| compound | system | theory | remark | result |
|---|---|---|---|---|
| a-Al₂O₃ with a surface OH coverage of 7.2 per nm² | reaction O-[C6H12BO2]* + MoCl5 → O-MoCl4* + [C6H12BO2]Cl at a full inhibitor layer of pinacolborane (bound by HBpin + H* → BC6H12O2* + H2; 2.7 per nm²), less one molecule per cell,, 1.11 nm² cell, gas at 10 Pa | transition-state theory on HSE06-D3(BJ)//r2SCAN+rVV10 | not checked against measurements; an unconfirmed saddle; one patch of a glass that a learned potential made; the slab has a lower form; with estimated vibrations | log10 of the net rate per site in s⁻¹, ignoring competing reactions (250 °C) 2.5; log10 of the net rate per site in s⁻¹, ignoring competing reactions (400 °C) 1.7; log10 of the net rate per site in s⁻¹, ignoring competing reactions (550 °C) 1.2 |
| a-HfO₂ with a surface OH coverage of 6.7 per nm² | reaction Si(nPr)Cl3 → Si(nPr)Cl2* + Cl* (Si(nPr)Cl3 = trichloro(propyl)silane), 1.19 nm² cell | HSE06-D3(BJ)//r2SCAN+rVV10 | r2SCAN+rVV10 missed its lab check on barriers; a lower path may exist; includes a rearrangement of the surface; one patch of a glass that a learned potential made; other bonds change too | activation barrier (from the adsorbed state) 0.51 eV |
| TiN(111), with a full layer of O in the places of the next N, and H on one O in three, carrying the product of O-H* + Mo(MeCp)(CO)2(NO) → O-Mo(CO)2(NO)* + MeCpH | reaction Mo(CO)2(NO)* + H2 → Mo(CO)(NO)(H2)* + CO, 0.93 nm² cell | r2SCAN+rVV10 | - | Mo-H distance at the transition state (a bond that the reaction forms) 1.83 Å; Mo-C distance at the transition state (a bond that the reaction breaks) 2.77 Å; lower bound on the transition state's imaginary frequency 116 cm-1; zero-point correction to the transition-state energy (relative to the separated reactants) 0.12 eV |
| OH/H-terminated Si₀.₅Ge₀.₅(100) (Si-OH and Ge-H on every dimer, alternating from side to side along the row) | reaction Ru(tmm)(CO)3 → Ru(tmm)(CO)2* + CO (Ru(tmm)(CO)3 = tricarbonyl(trimethylenemethane)ruthenium), 1.22 nm² cell, gas at 10 Pa | transition-state theory on ωB97M-V//r2SCAN+rVV10 | r2SCAN+rVV10 missed its lab check on sticking probabilities; one random arrangement of the alloy; with estimated vibrations | log10 of the net rate per site in s⁻¹, ignoring competing reactions (150 °C) -13.6; log10 of the net rate per site in s⁻¹, ignoring competing reactions (250 °C) -11.3; log10 of the net rate per site in s⁻¹, ignoring competing reactions (350 °C) -9.7; log10 of the net rate per site in s⁻¹, ignoring competing reactions (450 °C) -8.6 |
| hydroxylated monoclinic ZrO2(-111), with 4.5 bridging OH per nm² | HfCl4 adsorbed on a full inhibitor layer of acetic acid (bound by AcOH + OH* → C2H3O2* + H2O; 4.5 per nm²), less one molecule per cell,, 1.33 nm² cell, gas at 10 Pa | transition-state theory on rev-vdW-DF2//r2SCAN+rVV10 | not checked against measurements; with estimated vibrations | log10 of the equilibrium fractional coverage by the intact molecule, ignoring reactions (250 °C) 0.0 |
| a-SiO₂ with a surface OH coverage of 4.1 per nm² | reaction O-H* + Mn(iPr-amd)2 → O-Mn(iPr-amd)* + HiPr-amd (Mn(iPr-amd)2 = bis(N,N'-diisopropylacetamidinato)manganese) at a full inhibitor layer of (dimethylamino)trimethylsilane (bound by SiMe3(NMe2) + H* → SiC3H9* + C2H7N; 2.8 per nm²), 1.45 nm² cell | HSE06-D3(BJ)//r2SCAN+rVV10 | not checked against measurements; a higher saddle may lie on the way; one patch of a glass that a learned potential made; the slab has a lower form | transition-state energy (relative to the separated reactants) 2.28 eV; activation barrier (from the adsorbed state) 3.21 eV |
| W(110) with a (2×1) array of threefold-coordinated O adatoms at a coverage of 0.5 ML | Mo(CO)6 adsorbed, 1.13 nm² cell | rev-vdW-DF2//r2SCAN+rVV10 | not checked against measurements; a bond of the adsorbed molecule is much longer than in the gas | molecular adsorption energy (negative if bound) -0.73 eV |
| Cu(100) with 0.5 ML Cl in fourfold hollows, c(2×2) | reaction Ru(tmm)(CO)3 → C7H5O3Ru* + H* (by C-H scission, on the surface's metal atoms; Ru(tmm)(CO)3 = tricarbonyl(trimethylenemethane)ruthenium), 1.01 nm² cell | RPBE//r2SCAN+rVV10 | r2SCAN+rVV10 missed its lab check on barriers; a higher saddle may lie on the way | activation barrier (from the adsorbed state) 2.93 eV; transition-state energy (relative to the separated reactants) 3.22 eV |
| clean ruthenium (0001) surface | reaction [C4H9S]* + Hf(MeCp)2Me2 → Me* + [C4H9S]Hf(MeCp)2Me (Hf(MeCp)2Me2 = dimethylbis(methylcyclopentadienyl)hafnium) at a full inhibitor layer of butanethiol (bound by BuSH → C4H9S* + ½ H2; 5.7 per nm²), 1.57 nm² cell, gas at 10 Pa | transition-state theory on optB88-vdW//r2SCAN+rVV10 | not checked against measurements; a structure isn't fully relaxed; an inhibitor lifts off the surface, over an unknown barrier; from a constrained structure, not a true saddle; with estimated vibrations | Arrhenius activation energy of the reaction from the adsorbed state (250 °C) 3.42 eV; log10 of the rate constant of the reaction from the adsorbed state in s⁻¹ (250 °C) -21.8; log10 of the reaction probability per collision (250 °C) -33.5 |
| clean molybdenum (110) surface | reaction [C3H4F3S]* + MoCl5 → Cl* + [C3H4F3S]MoCl4 at a full inhibitor layer of CF3C2H4SH (bound by CF3C2H4SH → C3H4SF3* + ½ H2; 5.9 per nm²), 1.54 nm² cell, gas at 10 Pa | transition-state theory on r2SCAN+rVV10 | not checked against measurements; a structure isn't fully relaxed; from a constrained structure, not a true saddle; the top may be a constrained point on the way into the layer; with estimated vibrations | Arrhenius activation energy of the reaction from the adsorbed state (400 °C) 4.54 eV; log10 of the rate constant of the reaction from the adsorbed state in s⁻¹ (400 °C) -21.6; log10 of the reaction probability per collision (400 °C) -35.7 |
| amorphous InGaZnO4 with 6.9 OH per nm² | reaction Ru(dmbd)(CO)3 → RuC9H10O3* (in which its C bonds to the surface's O; Ru(dmbd)(CO)3 = tricarbonyl(2,3-dimethylbutadiene)ruthenium), 1.16 nm² cell | r2SCAN+rVV10 | this method missed its lab check on barriers; one patch of a glass that a learned potential made; the slab has a lower form | activation barrier (from the adsorbed state) 0.95 eV; transition-state energy (relative to the separated reactants) 0.02 eV |
| amorphous MoO3 with 4.1 OH per nm² (a model of molybdenum's native oxide), carrying the product of O-H* + Ru(tmm)(CO)3 → O-Ru(CO)3(tmm·H)* | H2 adsorbed, 1.46 nm² cell, gas at 10 Pa | transition-state theory on r2SCAN+rVV10 | not checked against measurements; one patch of a glass that a learned potential made | log10 of the equilibrium fractional coverage by the intact molecule, ignoring reactions (250 °C) -5.8 |
| amorphous WO3 with 4.1 OH per nm² (a model of tungsten's native oxide), carrying the product of MoF6 → MoF5* + F* | reaction MoF5* + H2 → MoHF4* + HF, 1.46 nm² cell, gas at 10 Pa | transition-state theory on rev-vdW-DF2//r2SCAN+rVV10 | not checked against measurements; a higher saddle may lie on the way; an unconfirmed saddle; one patch of a glass that a learned potential made; the precursor's own reaction is doubtful | Arrhenius activation energy of the reaction from the adsorbed state (250 °C) 1.63 eV; log10 of the rate constant of the reaction from the adsorbed state in s⁻¹ (250 °C) -5.1; log10 of the reaction probability per collision (250 °C) -18.3 |
| Cl-terminated Si(100)-(2×1), one Cl per surface dimer atom | methoxo(methyl)bis(methylcyclopentadienyl)hafnium adsorbed, 1.18 nm² cell | transition-state theory on r2SCAN+rVV10 | not checked against measurements | log10 of the rate constant of molecular desorption in s⁻¹ (150 °C) 12.3 |
| clean NiAl(110) surface | reaction [C4H9S]* + HfCl4 → Cl* + [C4H9S]HfCl3 at a full inhibitor layer of butanethiol (bound by BuSH → C4H9S* + ½ H2; 6.5 per nm²), 0.92 nm² cell | rev-vdW-DF2//r2SCAN+rVV10 | not checked against measurements | reaction energy (from the separated reactants to the adsorbed products) -0.03 eV |